Calculated properties

According to r2SCAN+rVV10, AsN (C2/m) has an E_hull of 21 meV per atom, an E_coh of 3.93 eV atom⁻¹ and a density of 3.18 g cm⁻³.

At the r²SCAN level, Ga4Mg3Y2 (No. 64) shows a DOS(EF) of 0.43 per eV per atom.

According to r²SCAN, AlScV (No. 74) has an average atomic basin volume of scandium from Bader analysis of 12.8 Å³, an average atomic basin volume of vanadium from Bader analysis of 19.0 Å³ and an average atomic basin volume of aluminum from Bader analysis of 22.7 Å³.

At the r²SCAN level, Sr3Zn2Ge4 (C2/m) shows a 11 component of the elastic stiffness tensor in Voigt notation of 87.3 GPa, a 12 component of the elastic stiffness tensor in Voigt notation of 31.8 GPa, a 13 component of the elastic stiffness tensor in Voigt notation of 24.8 GPa, a 22 component of the elastic stiffness tensor in Voigt notation of 117 GPa, a 23 component of the elastic stiffness tensor in Voigt notation of 29.2 GPa and a 33 component of the elastic stiffness tensor in Voigt notation of 108 GPa.

At the r²SCAN level, Ca2AgAu2Zn (Ibam) shows a volume per atom of 22.3 Å³ per atom.

At the r2SCAN+rVV10 level, Sb3Se6Y (No. 11) shows an E_hull of 12 meV per atom, an E_coh of 3.65 eV atom⁻¹, a density of 5.56 g cm⁻³ and a formation energy with SOC of -0.746 eV atom⁻¹.

According to r2SCAN+U, Zn2VO4 (P4122) has an effective mass of electrons of 29.00 m_e.

At the r2SCAN+U level, CaMo2O4 (No. 62) shows an average Bader charge of Ca of 1.57 e, an average Bader charge of Mo of 1.91 e and an average Bader charge of O of -1.35 e.

At the r²SCAN level, CHfTi (No. 156) shows a DOS(EF) (with SOC) of 0.62 per eV per atom and a cohesive energy with SOC of 6.78 eV atom⁻¹.

At the r2SCAN+rVV10 shifted to the HSE06 gap level, Cl8CuGa2Rb (No. 147) shows an energy at which direct absorption first reaches 1 per micrometre of 4.11 eV, a calculated E_onset − Eg of 0.48 eV, an energy at which direct absorption first reaches 10 per micrometre of 4.50 eV, a linear absorption coefficient (direct transitions, 589 nm) of 0.00 per μm and an ideal solar cell efficiency for a 0.5 μm thick absorber with direct absorption only of 0.1 %.

According to r2SCAN+rVV10, I6NaRb2Sc (No. 225) has a volume per atom of 41.2 Å³ per atom.

According to r2SCAN+rVV10, Ge2La6Se3Si (No. 12) has a volume per atom of 29.7 Å³ per atom.

At the r²SCAN level, Au2PbY2 (No. 136) shows a bare conduction-electron plasma energy Ep of 3.09 eV, a lowest bare plasma energy over all polarisations of 2.70 eV, an energy of the lowest plasmon mode of 12.72 eV, a localised surface plasmon Q factor (−ε1/ε2) for 633 nm light of 0.27, an αs (opaque sample) of 35 % and a luminous transmittance T_lum for a 10 nm thin film of 21 %.

At the r²SCAN level, PdAgAuIn (F-43m) shows an enthalpy of formation of -0.28 eV atom⁻¹.

At the r²SCAN level, Al3Ba2In4Mg (No. 115) shows a main component Vzz of the EFG tensor at Ba of 3.83 ×10²¹ V/m², a η of the EFG at Ba of 0.73, an absolute value of eQV_zz/h at the barium nucleus of 21.9 MHz, a highest ν_NQR(Ba) of 11.9 MHz, a main component Vzz of the EFG tensor at Mg of -1.19 ×10²¹ V/m² and a η of the EFG at Mg of 0.00.

According to r²SCAN, NbNi12Si3 (P4/mmm) has a L* (CIELAB colour) of 84, a CIE a* of 1, a b* value of 5 and a C* (CIELAB color) of 5.

At the r²SCAN level, F5InNb (No. 74) shows an enthalpy of formation of -2.83 eV atom⁻¹.

According to HSE06, Cl8NpSn2 (No. 12) has a calculated min. direct gap of 2.62 eV.

At the r²SCAN level, Ag2AuLa8 (No. 12) shows an enthalpy of formation of -0.25 eV atom⁻¹.

At the r2SCAN+rVV10 level, RbLuNiS3 (P21/m) shows an E_hull of 71 meV per atom, an E_coh of 4.78 eV atom⁻¹ and a density of 4.65 g cm⁻³.

At the r²SCAN level, Au5In4Mg (No. 1) shows a calculated band gap of 0.00 eV.

At the r2SCAN with spin–orbit coupling level, KVO3 (P21/m) shows a magnitude of the valence-band spin splitting of 0.00 meV, a spin-splitting parameter α of the valence band of 0.00 eV Å, a magnitude of the conduction-band spin splitting of 0.00 meV and a conduction band spin splitting parameter αc of 0.00 eV Å.

According to r²SCAN, MgSi (No. 11) has an optical absorption per unit volume of a small spherical particle in water between 400 and 700 nm of 7.4 μm²/μm³ and an optical absorption per unit volume of a small spherical particle in water between 700 and 1350 nm of 3.6 μm²/μm³.

At the r2SCAN+rVV10 level, C10H14Cl2N10O (No. 13) shows an absolute value of eQV_zz/h at the chlorine nucleus of 7.57 MHz and a highest ν_NQR(Cl) of 3.98 MHz.

At the r²SCAN level, Cs2Pu2O7 (C2/m) shows a mh* along a of 1.4 m_e and an effective mass of holes in the b direction of 2.0 m_e.

According to r²SCAN, Ga4Ir2RuSr (No. 166) has a bare conduction-electron plasma energy Ep of 3.65 eV, a lowest bare plasma energy over all polarisations of 1.27 eV, an energy of the lowest plasmon mode of 16.36 eV, an αs (opaque sample) of 48 %, a luminous transmittance T_lum for a 10 nm thin film of 27 % and a width of the hyperbolic region of 0.24 eV.

According to r²SCAN, Cu9Ni3Sr (No. 12) has a L* (CIELAB colour) of 81, a CIE a* of 1, a b* value of 2 and a C* (CIELAB color) of 3.

At the r²SCAN level, CaGa4Ir2Rh (No. 166) shows an average interband contribution to Im(ε) in the 800–2500 nm range of 28.

According to r2SCAN+rVV10, AcBiS4Tl2 (No. 10) has a hole effective mass mh* normal to the (001) plane of 0.36 m_e, an effective mass of holes in the b direction of 0.58 m_e and a mh* along a of 0.61 m_e.

At the r²SCAN level, Ca2Ni2Sn (Cmmm) shows a smallest nickel–nickel separation d_min of 2.33 angstrom, a dNN(Ni–Sn) of 2.67 angstrom and a dNN(Ca–Ni) of 2.95 angstrom.

At the r²SCAN level, Ga11Zn (No. 191) shows a plasma frequency of 10.16 eV, a root mean square (RMS) electron velocity on the Fermi surface of 14.0 ×10⁵ m/s, a resistivity–mean free path product (ρλ) of 7.02 ×10⁻¹⁶ Ω m², a lowest plasma frequency ωp of 9.45 eV, a maximum Drude plasma frequency of 10.50 eV and a product of resistivity and electron mean free path along the most favourable axis of 6.80 ×10⁻¹⁶ Ω m².

At the r²SCAN level, Al3CTa3 (No. 227) shows a main component Vzz of the EFG tensor at Ta of -34.3 ×10²¹ V/m², a η of the EFG at Ta of 0.04, an absolute value of eQV_zz/h at the tantalum nucleus of 2628 MHz, a highest ν_NQR(Ta) of 563 MHz, a main component Vzz of the EFG tensor at C of -0.23 ×10²¹ V/m² and a η of the EFG at C of 0.00.